Calculated properties

| Formula | Symmetry | Method | Result |
|---|---|---|---|
| HfS2O6 | P21/c, no. 14 | r2SCAN meta-GGA | net magnetization 0.00 μ_B/atom |
| MgCu2I4 | P-3m1, no. 164 | r²SCAN+rVV10 | crystal density 5.28 g/cc; decomposition energy (negative if stable) 9 meV per atom; E_coh 2.90 eV per atom |
| Rb2AlF5 | P4/mmm | DD-r²SCANH with spin-orbit coupling | theoretical band gap Eg 12.53 eV |
| RhSi3P3 | R3m, no. 160 | r2SCAN meta-GGA | crystal density 3.91 g/cc; decomposition energy (negative if stable) 101 meV per atom; E_coh 4.62 eV per atom |